Simulation summary

formula, system, method, remark, result
reaction AlH(Me-amd)* → Al(Me-amd)* + H* on Ru(0001), "Me-amd: N,N'-dimethylacetamidinate", RPBE//rev-vdW-DF2, this method puts whole depositions too far uphill, Δ_rE for separately adsorbed species 1.06 eV
dissociation of adsorbed Mo(CH3C(O)CC(CH3)O) into Mo* and CH3C(O)CC(CH3)O* on Mo(110), -, RPBE//rev-vdW-DF2, this method puts whole depositions too far uphill, Δ_rE for separately adsorbed species -0.23 eV
α-quartz SiO2(0001) with 9.7 geminal silanols per nm², "etch step (*O)Si(OH)3 + H2O(g) + NH3(g) → *OH + NH3(g) + Si(OH)4(g) (H2O breaking the last Si-O back bond, with NH3 as the proton's relay; once the site has reacted with 1 H2O), 1.44 nm² cell", HSE06-D3(BJ)//r²SCAN+rVV10, not checked against measurements; other bonds change too, overall reaction energy (isolated reactants to isolated products) 0.85 eV; relative energy of the adsorbed product state (separated reactants = 0) -0.77 eV; ΔE_des for removal of both gas-phase products 1.62 eV
reaction Ti(N(CH3)2)2Cp(NH)* + H* → Ti(N(CH3)2)Cp(NH)* + HN(CH3)2* on N/Ti-terminated TiN(100), -, RPBE//rev-vdW-DF2, this method puts whole depositions too far uphill, Δ_rE for separately adsorbed species -1.68 eV
elementary step CH2* → CH* + H* on Si-terminated MoSi2(10-11) (hexagonal phase), -, RPBE//rev-vdW-DF2, not checked against measurements, Δ_rE for separately adsorbed species 0.36 eV
the reaction NHN* → NH* + N* on Ir(211), -, r²SCAN+rVV10//rev-vdW-DF2, not checked against measurements, Δ_rE for separately adsorbed species -1.25 eV
amorphous Si3N4 surface with 4.3 NH2 nm⁻² and 4.3 NH nm⁻², "reaction N-H* + Si2Cl6 → N-Si(SiCl3)Cl2* + HCl, A = 1.16 nm² per cell", HSE06-D3(BJ)//r²SCAN+rVV10, not checked against measurements; its edge-sharing tetrahedra may be unusually reactive; one patch of a glass that a learned potential made; the adsorbed by-product has given its proton to another atom; the slab has a lower form, "reaction energy to the adsorbed products, relative to the separated reactants -1.52 eV; desorption energy of the gaseous by-product 0.93 eV"
the reaction Rh(CH3)(PF3)2* + H* → Rh(PF3)2* + CH4* on Rh(111), -, optB88-vdW//rev-vdW-DF2, this method puts whole depositions too far uphill, Δ_rE for separately adsorbed species -0.12 eV